compound, symmetry, theory, average distance from the As site to its 4 nearest neighbors [angstrom]
Al4N3As, "Cm, No. 8", r²SCAN, 2.261
CoAsS3, "C2/m, No. 12", r2SCAN+rVV10, 2.401
Ga5AlN3As3, "Cm, No. 8", GGA-PBEsol, 2.387
CaTiAs2O8, "C2/m, No. 12", HSE, 1.689